NaScS2O8 in P-3m1 was studied in LDA, where its formation enthalpy equals -2.33 eV per atom.

Within PBEsol, SrPdAu4 in F-43m is found to have a formation enthalpy of -0.38 eV per atom.

Within MACE-MPA-0 (machine-learned potential), Ta3C2 in R-3m, #166 is found to have a formation enthalpy of -0.68 eV per atom.

Pb3CdSnS5 in R3m, #160 was studied in r2SCAN, where its formation enthalpy equals -0.63 eV per atom.

Sc3TaO7 in C2221 was studied in SevenNet-l3i5 (machine-learned potential), where its formation enthalpy equals -3.26 eV per atom.

Within rev-vdW-DF2, TiTa2Al4 in I4/mmm, #139 is found to have a formation enthalpy of -0.22 eV per atom.

NiSn in P63/mmc, #194 was studied in PBEsol, where its formation enthalpy equals -0.30 eV per atom. Measurements on NiSn (phase not stated) find a formation enthalpy of -62.7 kJ/mol, or -0.325 eV/atom (298 K).

Ga2AlAsSb2 in I-4m2, #119 was studied in PET-OMat-S (machine-learned potential), where its formation enthalpy equals 0.05 eV per atom.

CdRh2 in Fd-3m, #227 was studied in HSE06, where its formation enthalpy equals -0.03 eV per atom.

In2GaBAs4 in Pmm2 was studied in PET-OMAD-S (machine-learned potential), where its formation enthalpy equals -0.02 eV per atom.

Within r2SCAN, In4P2AsSb in P-4m2, #115 is found to have a formation enthalpy of -0.31 eV per atom.

Ga3In2As4Sb in Cm, #8 was studied in PET-MAD-S 1.6 (machine-learned potential), where its formation enthalpy equals -0.36 eV per atom.